Computed values

Calculations on Li2Mg3PaSe6 in C2/m with r2SCAN shifted to the HSE06 gap yield a n(0) of 2.31, a high-frequency dielectric constant of 5.33, an index of refraction at 589 nm of 2.39, a long-wavelength refractive-index anisotropy of 0.030, a 589 nm birefringence of 0.035 and an optical absorption edge at 1 μm⁻¹ (direct transitions only) of 3.18 eV.
With r2SCAN, we obtain for Sr3RhIn3Sn2 in P-62m an imaginary part of the interband dielectric function at 0.5 eV of 18, an imaginary part of the interband dielectric function at 0.75 eV of 17, an imaginary part of the interband dielectric function at 1 eV of 25, an imaginary part of the interband dielectric function at 1.25 eV of 34, an imaginary part of the interband dielectric function at 1.5 eV of 23 and an imaginary part of the interband dielectric function at 2 eV of 19.
With r2SCAN+rVV10 shifted to the HSE06 gap, we obtain for CsRb2Ag3Sb2 in R-3m a n(E ⊥ c) at 589 nm of 3.55 and a refractive index n in the crystallographic c direction at λ = 589 nm of 3.65.
With r2SCAN, we obtain for BaMnCoAs2 in I-4m2, tetragonal a maximum spin moment within an atomic sphere of 3.67 Bohr magnetons.
With r2SCAN, we obtain for Mn2TiSn in Fm-3m, cubic a mean atomic volume of 16.2 A^3/atom.
With r2SCAN, we obtain for Fe2Pd9In in P4/mmm a Fermi-level density of states of 0.53 per eV per atom.
With r2SCAN, we obtain for KLi4TlBi2 in P4/mmm a valence-band separation Ev1 − Ev2 of 0.00 eV.
With r2SCAN+rVV10, we obtain for C10H18N2O2 in P-1, triclinic an elastic stiffness C44 of 7.4 GPa, an elastic stiffness C55 of 5.2 GPa, an elastic stiffness C66 of 5.7 GPa, an elastic stiffness C14 of 0.6 GPa, an elastic stiffness C15 of -4.2 GPa and an elastic stiffness C16 of -1.8 GPa.